{"compound": "AgV₂Se₄", "space_group": "I4₁/amd, #141", "method": "r2SCAN+rVV10", "volume [Å³/atom]": 21.6}
{"compound": "ScH₂(BH₄)", "space_group": "Pban, #50", "method": "r2SCAN+D4", "density [g/cm³]": 1.81, "energy above competing phases [meV/atom]": 36, "states at Fermi level [per eV per atom]": 0.03}